AsCaFRu(100) slab (P4/nmm, no. 129), 8.1 Å film by rev-vdW-DF2 (remark: doubtful: it includes the strain energy of another functional's geometry) => surface energy 1.40 J/m2
InAlPSb (P2221), Sn substituting for Sb, 1 in 8 by r²SCAN => lattice constant a 6.020 Å, lattice constant b 6.083 Å, lattice constant c 5.960 Å, mean distance from the doped site to its 4 nearest neighbours 2.692 Å, change in volume per atom 0.060 %
Ag₇Cu₂(100) slab (C2/m, no. 12), 17.3 Å film by r²SCAN+SOC (remark: doubtful: it includes the strain energy of another functional's geometry) => surface energy 1.27 J/m2
MoTa₇ (C2/m, no. 12), niobium substitutional on tantalum (next to 8 Ta), 1 in 28 by rev-vdW-DF2 => density of states within about 0.4 eV of the Fermi level 1.203 states/eV per atom
Si₁₃Sn₃ (Pm, no. 6), lead substitutional on tin (site 2 of 3), 1 in 6 by r²SCAN-L (remark: doubtful: it includes the strain energy of another functional's geometry) => substitution energy 0.79 eV
monoclinic AlNbO4 (C2/m), Ru substituting for Nb, 1 in 6 by optB86b-vdW => net spin moment of the cell 3 μB, largest spin moment on one atom 1.767 μB
FH₁₁La₄ (Cm, no. 8) by r²SCAN => volume 12.4 Å³/atom
Cu₂GeHgS₂Se₂ (C2, no. 5), tellurium substitutional on selenium, 1 in 8 by r²SCAN => lattice constant a 12.16 Å, lattice constant b 5.668 Å, lattice constant c 5.683 Å, mean distance from the doped site to its 4 nearest neighbours 2.612 Å, change in volume per atom 1.442 %
Ag₇Al (Fm3̄m, no. 225), silicon substitutional on aluminum, 1 in 4 by MS-PBEl => density of states within about 0.4 eV of the Fermi level 0.248 states/eV per atom
Mg2CdHgZn4Te8 (Amm2) by HSE => density 5.388 g/cm³, mean distance to the nearest neighbour 2.710 Å, lattice constant a 8.909 Å, lattice constant b 8.907 Å, lattice constant c 12.77 Å, mean distance from Cd to its 4 nearest neighbours 2.826 Å
Sr2OsO6 (P-3), neutral O vacancy, 27-atom cell, from the pure elements by HSE (remark: doubtful: it includes the strain energy of another functional's geometry) => formation energy 0.06 eV
Cu3AsS4 (I-42m), Bi substituting for S, 1 in 16 by r²SCAN => lattice constant a 5.299 Å, lattice constant c 10.66 Å, mean distance from the doped site to its 4 nearest neighbours 2.657 Å, change in volume per atom 3.192 %
BaMg2Zn2Ge2 (R-3m), (11-20) surface, 8.9 Å film by GGA-PBEsol (remark: doubtful) => density of states within about 0.2 eV of the Fermi level 0.469 states/eV per atom
Ti3Sn (Cmcm), (010) surface, 10.4 Å film by HSE => density of states within about 0.2 eV of the Fermi level 0.859 states/eV per atom
NiSi₂Ti₂ (P4/mbm, no. 127) by HSE => elastic constant C33 261.8 GPa, elastic constant C44 139.5 GPa, Poisson's ratio (Hill average) 0.235, longitudinal speed of sound in a polycrystal 7.992 km/s, transverse speed of sound in a polycrystal 4.701 km/s, elastic Debye temperature 649.6 K
GaPtV(110) slab (I4mm, no. 107), 7.8 Å film by r²SCAN => surface energy 1.86 J/m2
Ca₃N₃V (Cmcm, no. 63), titanium substitutional on vanadium, 1 in 4 by PBEsol+DMFT => largest lasting moment of a d shell in the paramagnet 0.421 μB, largest instantaneous moment of a d shell 1.574 μB
Si₂Sn (P2/m, no. 10), arsenic substitutional on silicon (site 2 of 4), 1 in 16 by r²SCAN+D3(BJ)-ATM => substitution energy 0.17 eV
Sc3Cu3SiGe2 (P-62m) by r²SCAN => lattice constant a 6.470 Å, lattice constant c 3.932 Å, density 5.811 g/cm³, mean distance to the nearest neighbour 2.586 Å, shortest distance between two atoms 2.487 Å
I₅K₃Na₂(010) slab (Immm, no. 71), 3.4 Å film by GAM (remark: doubtful: it includes the strain energy of another functional's geometry) => surface energy 0.11 J/m2
calcium iridate (P6₃22, no. 182), rhodium substitutional on iridium, 1 in 6 by r²SCAN => lattice constant a 5.490 Å, lattice constant c 5.163 Å, mean distance from the doped site to its 6 nearest neighbours 2.037 Å, change in volume per atom -0.205 %
As₅BGa₂In₂(010) slab (Cm, no. 8), 5.9 Å film by r²SCAN => ionization energy 5.17 eV
ferrous pyrophosphate (C2/m, no. 12) by r²SCAN => lattice constant a 6.513 Å, lattice constant b 8.044 Å, lattice constant c 4.680 Å, density 3.946 g/cm³, mean distance to the nearest neighbour 1.619 Å, β of the conventional cell 101.3 °
S₄V₅ (I4/m, no. 87) by r²SCAN+D3(BJ) => density of states within about 0.4 eV of the Fermi level 0.574 states/eV per atom
K3NaP2O6F2 (P-3m1), neutral P interstitial, 42-atom cell, from the pure elements by SCAN+rVV10 (remark: doubtful: it includes the strain energy of another functional's geometry) => formation energy 3.98 eV
TiPtSi2 (Pmn21) by PET-OMat-S (machine-learned potential) => volume 14.5 Å³/atom
La₇Pt₄Ru (Cm, no. 8), neutral missing lanthanum atom (site 1 of 7), 36-atom cell by GGA-PBEsol => density of states within about 0.4 eV of the Fermi level 0.766 states/eV per atom
CrNbS₅ (P2₁/m, no. 11) by SevenNet-l3i5 (machine-learned potential) (remark: doubtful: it includes the strain energy of another functional's geometry) => formation energy -0.69 eV/atom
NiRh₃(100) slab (I4/mmm, no. 139), 7.4 Å film by GGA-PBEsol => work function 5.21 eV
NbMoS3Se (Pm) by r²SCAN+D3(BJ) => lattice constant a 5.704 Å, lattice constant b 3.294 Å, lattice constant c 6.392 Å, density 5.279 g/cm³, mean distance to the nearest neighbour 2.440 Å, β of the conventional cell 107.6 °
AlB2-type titanium diboride, platinum substitutional on titanium, 1 in 8 by r²SCAN+SOC => substitution energy 5.61 eV
Al₅InN₃P₃ (P3m1, no. 156), antimony substitutional on phosphorus (next to 3 Al and 1 In), 1 in 12 by r²SCAN => substitution energy 2.41 eV